Calculated properties

formula; case; method; remark; result
La- and H-doped o-Hf₀.₅Zr₀.₅O₂ (Pca2₁), La on 3.12% of cation sites and H on 1.56% of anion sites; zero pressure, one Zr₁₆Hf₁₅LaO₆₃H SQS; GGA-PBEsol; -; "mean static permittivity (at fixed strain) 24.5; static permittivity along the long axis a (at fixed strain) 21.4; static permittivity along b (at fixed strain) 26.8; static permittivity along the polar axis c (at fixed strain) 25.3"
monoclinic (P21/c) Hf0.5Zr0.5O2 with C on 3.12% of the anion sites and compensating vacancies on 3.12% of the O sites; stress-free, one quasi-random Hf16Zr16C2O60 cell; GGA-PBEsol; -; "mean static permittivity (at fixed strain) 19.4; lowest principal static permittivity (at fixed strain) 16.9; middle principal static permittivity (at fixed strain) 20.3; highest principal static permittivity (at fixed strain) 21.1"
cation-codoped polar orthorhombic ZrO₂ containing La (9.38% of cation sites) and V (9.38% of cation sites); zero pressure, one Zr₂₆La₃V₃O₆₄ SQS; LDA; -; "mean static permittivity (at fixed strain) 30.9; static permittivity along the long axis a (at fixed strain) 26.0; static permittivity along b (at fixed strain) 32.5; static permittivity along the polar axis c (at fixed strain) 34.3"
rutile TiO₂ with 1 Ti replaced by Zn and 2 by Sb in a supercell of 16 formula units; lowest-energy configuration found, relaxed to zero stress, space group P1, ideal rutile axes with a ≤ b, single domain at 0 K and constant strain; GGA-PBEsol; "the same calculation in r2SCAN+rVV10 missed its lab check; the rutile cell can't hold a distortion that may lower it; a very soft mode makes the permittivity uncertain along one axis; functionals disagree on whether it's polar; the cell is polar, so this may be a frozen ferroelectric's response; undoped rutile TiO2 comes out much too soft"; "mean static permittivity 217; static permittivity along a 99.7; static permittivity along b 101; static permittivity along c 451"
cation-codoped polar orthorhombic HfO₂ containing Al (9.38% of cation sites) and V (9.38% of cation sites); zero pressure, one Hf₂₆Al₃V₃O₆₄ SQS; LDA; linear only in small fields; "mean static permittivity (at fixed strain) 31.2; static permittivity along the long axis a (at fixed strain) 29.1; static permittivity along b (at fixed strain) 30.1; static permittivity along the polar axis c (at fixed strain) 34.6"
cation-codoped polar orthorhombic Hf₀.₅Zr₀.₅O₂ containing La (6.25% of cation sites) and Ta (6.25% of cation sites); (001) film, +2% biaxial strain, one Hf₁₄Zr₁₄La₂Ta₂O₆₄ SQS; GGA-PBEsol; not checked against measurements; "mean static permittivity (at fixed strain) 30.0; static permittivity normal to the film (at fixed strain) 29.9; mean optical permittivity 5.35; static permittivity along the long axis a (at fixed strain) 24.0; static permittivity along b (at fixed strain) 36.0; static permittivity along the polar axis c (at fixed strain) 29.9"
perovskite BaZrO₃ with 1 V_Ba + 1 V_O per 8 f.u.; lowest-energy configuration found, zero stress, Amm2, pseudocubic axes a ≤ b ≤ c, single domain at 0 K, clamped strain; LDA; the same calculation in r2SCAN+rVV10 missed its lab check; "mean static permittivity 36.3; static permittivity along a 35.5; static permittivity along b 35.5; static permittivity along c 37.8"
monoclinic (P21/c) Hf0.5Zr0.5O2 with Tb on 6.25% of the cation sites and compensating vacancies on 1.56% of the O sites; stress-free, one quasi-random Hf15Zr15Tb2O63 cell; r2SCAN+rVV10; -; "mean static permittivity (at fixed strain) 18.2; lowest principal static permittivity (at fixed strain) 15.4; middle principal static permittivity (at fixed strain) 18.8; highest principal static permittivity (at fixed strain) 20.4"
Pca2₁ HfO₂ with 12.5% Sc on cation sites, compensated by vacancies on 3.12% of O sites; (001) film, 0% biaxial strain, one Hf₂₈Sc₄O₆₂ SQS; LDA; not checked against measurements; "mean static permittivity (at fixed strain) 21.8; static permittivity normal to the film (at fixed strain) 23.9; mean optical permittivity 5.09; static permittivity along the long axis a (at fixed strain) 19.3; static permittivity along b (at fixed strain) 22.1; static permittivity along the polar axis c (at fixed strain) 23.9"
Y- and F-doped o-Hf₀.₅Zr₀.₅O₂ (Pca2₁), Y on 3.12% of cation sites and F on 1.56% of anion sites; zero pressure, one Zr₁₆Hf₁₅YO₆₃F SQS; HSE06; -; "mean static permittivity (at fixed strain) 22.6; static permittivity along the long axis a (at fixed strain) 19.6; static permittivity along b (at fixed strain) 24.3; static permittivity along the polar axis c (at fixed strain) 23.9"
monoclinic (P21/c) Hf0.5Zr0.5O2 with S on 1.56% of the anion sites; stress-free, one quasi-random Hf16Zr16O63S cell; r2SCAN+rVV10; -; "mean static permittivity (at fixed strain) 19.2; lowest principal static permittivity (at fixed strain) 15.8; middle principal static permittivity (at fixed strain) 20.0; highest principal static permittivity (at fixed strain) 21.9"
monoclinic (P21/c) HfO2 with Al on 6.25% of the cation sites and W on 3.12% of the cation sites; stress-free, one quasi-random Hf29Al2WO64 cell; r²SCAN; -; "mean static permittivity (at fixed strain) 18.3; lowest principal static permittivity (at fixed strain) 15.1; middle principal static permittivity (at fixed strain) 18.9; highest principal static permittivity (at fixed strain) 20.9"
tetragonal HfO₂ (P42/nmc) with cation sites 3.12% occupied by Sr and O sites 1.56% vacant for compensation and 3.12% vacant uncompensated; zero pressure, one Hf₃₁SrO₆₁ SQS; r²SCAN; "the same calculation in r2SCAN+rVV10 missed its lab check; the tetragonal cell is distorted, and is tetragonal only on average"; "mean static permittivity (at fixed strain) 29.9; lowest principal static permittivity (at fixed strain) 21.6; middle principal static permittivity (at fixed strain) 29.6; highest principal static permittivity (at fixed strain) 38.5"
Se-substituted tetragonal HfO₂ (P42/nmc) with Se on 3.12% of the anion sites; unstrained Hf₃₂O₆₂Se₂ supercell; r²SCAN; "the same calculation in r2SCAN+rVV10 missed its lab check; the tetragonal cell is distorted, and is tetragonal only on average"; "mean static permittivity (at fixed strain) 28.6; lowest principal static permittivity (at fixed strain) 19.3; middle principal static permittivity (at fixed strain) 30.5; highest principal static permittivity (at fixed strain) 35.9"
cation-anion co-doped m-HfO₂ (P21/c), La on 12.5% of cation sites, F on 6.25% of anion sites; zero pressure, one Hf₂₈La₄O₆₀F₄ SQS; HSE06; -; "mean static permittivity (at fixed strain) 18.5; lowest principal static permittivity (at fixed strain) 16.5; middle principal static permittivity (at fixed strain) 18.1; highest principal static permittivity (at fixed strain) 20.8"
ferroelectric orthorhombic HfO₂ (space group Pca21) with 1.56% of the anion sites occupied by Se; unstrained Hf₃₂O₆₃Se supercell; r2SCAN+rVV10; -; "mean static permittivity (at fixed strain) 21.7; static permittivity along the long axis a (at fixed strain) 19.5; static permittivity along b (at fixed strain) 23.5; static permittivity along the polar axis c (at fixed strain) 22.2"
polar orthorhombic HfO₂ (space group Pca2_1) with compensating V_O on 1.56% of O sites and La on 6.25% of cation sites, the dopants filling adjacent cation planes normal to the b axis in turn; unstrained Hf₃₀La₂O₆₃ supercell; LDA; -; "mean static permittivity (at fixed strain) 22.7; static permittivity along the long axis a (at fixed strain) 20.1; static permittivity along b (at fixed strain) 24.3; static permittivity along the polar axis c (at fixed strain) 23.8"
(Y, V) co-doped monoclinic HfO₂ (P21/c) with 3.12% Y and 3.12% V on the cation sites; zero pressure, one Hf₃₀YVO₆₄ SQS; HSE06; -; "mean static permittivity (at fixed strain) 18.5; lowest principal static permittivity (at fixed strain) 14.9; middle principal static permittivity (at fixed strain) 19.1; highest principal static permittivity (at fixed strain) 21.6"
(Zn, W)-codoped t-ZrO₂ (P42/nmc) with dopants on 6.25% and 6.25% of cation sites, respectively; zero pressure, one Zr₂₈Zn₂W₂O₆₄ SQS; r²SCAN; "the same calculation in r2SCAN+rVV10 missed its lab check; the tetragonal cell is distorted, and is tetragonal only on average"; "mean static permittivity (at fixed strain) 50.4; lowest principal static permittivity (at fixed strain) 20.0; middle principal static permittivity (at fixed strain) 62.7; highest principal static permittivity (at fixed strain) 68.6"
cation-codoped polar orthorhombic Hf₀.₅Zr₀.₅O₂ containing Y (6.25% of cation sites) and W (3.12% of cation sites); zero pressure, one Zr₁₅Hf₁₄Y₂WO₆₄ SQS; r2SCAN+rVV10; -; "mean static permittivity (at fixed strain) 23.7; static permittivity along the long axis a (at fixed strain) 20.6; static permittivity along b (at fixed strain) 25.9; static permittivity along the polar axis c (at fixed strain) 24.6"
rutile-phase TiO₂ containing 2 In in place of Ti and 1 vacant O site per 16 formula units; lowest-energy configuration found, relaxed to zero stress, space group P1, ideal rutile axes with a ≤ b, single domain at 0 K and constant strain; GGA-PBEsol; "the same calculation in r2SCAN+rVV10 missed its lab check; the rutile cell can't hold a distortion that may lower it; undoped rutile TiO2 comes out much too soft"; "mean static permittivity 93.8; static permittivity along a 60.1; static permittivity along b 58.3; static permittivity along c 163"
anatase polymorph of TiO₂ doped substitutionally with 1 Zn (for Ti) and interstitially with 2 H per 16 formula units; lowest-energy configuration found, relaxed to zero stress, space group P1, parent anatase axes with a ≤ b, single domain at 0 K and constant strain; r2SCAN+rVV10 with PBEsol's Born charges and ε∞; this method missed its lab check; "mean static permittivity 48.6; static permittivity along a 58.3; static permittivity along b 62.0; static permittivity along c 25.4"
Y- and Cl-doped o-ZrO₂ (Pca2₁), Y on 6.25% of cation sites and Cl on 3.12% of anion sites; zero pressure, one Zr₃₀Y₂O₆₂Cl₂ SQS; HSE06; -; "mean static permittivity (at fixed strain) 26.0; static permittivity along the long axis a (at fixed strain) 22.0; static permittivity along b (at fixed strain) 27.6; static permittivity along the polar axis c (at fixed strain) 28.5"
Si-substituted Hf₀.₇₅Zr₀.₂₅O₂ with the tetragonal P42/nmc structure and an Si cation fraction of 6.25%; zero pressure, one Hf₂₃Zr₇Si₂O₆₄ SQS; LDA; "the same calculation in r2SCAN+rVV10 missed its lab check; the tetragonal cell is distorted, and is tetragonal only on average; the cell is held, and may deform if free"; "mean static permittivity (at fixed strain) 38.6; lowest principal static permittivity (at fixed strain) 20.2; middle principal static permittivity (at fixed strain) 40.0; highest principal static permittivity (at fixed strain) 55.7"
Ti-doped polar orthorhombic Hf₀.₇₅Zr₀.₂₅O₂ (Pca2₁) with Ti on 6.25% of cation sites; zero pressure, one Hf₂₃Zr₇Ti₂O₆₄ SQS; GGA-PBEsol; -; "mean static permittivity (at fixed strain) 25.5; static permittivity along the long axis a (at fixed strain) 22.4; static permittivity along b (at fixed strain) 28.5; static permittivity along the polar axis c (at fixed strain) 25.6"
perovskite CaTiO₃ with 2 Gd substituting for Ca and 1 Ca vacancy per 8 formula units; most favorable arrangement found, cell and ions relaxed, space group Pm, pseudo-cubic axes with a ≤ b ≤ c, monodomain fixed-strain response at 0 K; LDA; "the same calculation in r2SCAN+rVV10 missed its lab check; the perovskite cell's tilts and polarity may come from its cation order; the cell is polar, so this may be a frozen ferroelectric's response; r2SCAN+rVV10 overestimates undoped CaTiO3's permittivity"; "mean static permittivity 81.6; static permittivity along a 84.5; static permittivity along b 95.4; static permittivity along c 64.9"
m-HfO₂ (space group P21/c) with substitutional Al at 3.12% and Y at 3.12% of cation sites plus charge-compensating vacancies at 1.56% of O sites; zero pressure, one Hf₃₀AlYO₆₃ SQS; HSE06; -; "mean static permittivity (at fixed strain) 17.1; lowest principal static permittivity (at fixed strain) 14.8; middle principal static permittivity (at fixed strain) 17.9; highest principal static permittivity (at fixed strain) 18.5"
monoclinic (P21/c) HfO2 with Ba on 6.25% of the cation sites and W on 6.25% of the cation sites; stress-free, one quasi-random Hf28Ba2W2O64 cell; LDA; -; "mean static permittivity (at fixed strain) 21.5; lowest principal static permittivity (at fixed strain) 17.3; middle principal static permittivity (at fixed strain) 21.3; highest principal static permittivity (at fixed strain) 25.9"
Pca2₁ Hf₀.₇₅Zr₀.₂₅O₂ with 6.25% Ca on cation sites, compensated by vacancies on 3.12% of O sites; zero pressure, one Hf₂₃Zr₇Ca₂O₆₂ SQS; GGA-PBEsol; -; "mean static permittivity (at fixed strain) 22.8; static permittivity along the long axis a (at fixed strain) 20.4; static permittivity along b (at fixed strain) 23.9; static permittivity along the polar axis c (at fixed strain) 24.2"